- BiPbTe₃ in P2₁/m: rev-vdW-DF2 DOS within ~0.2 eV of EF 0.465 states/eV per atom
- AgZrHf in P4/mmm: r2SCAN DOS within ~0.2 eV of EF 0.440 states/eV per atom, arithmetic mean of the Voigt and Reuss shear moduli 49.39 GPa, E_VRH 129.6 GPa, structural energy difference relative to the P4/nmm form -0.48 meV atom⁻¹, isotropic Poisson ratio (VRH) 0.312, longitudinal sound speed in the polycrystalline material 4.242 km/s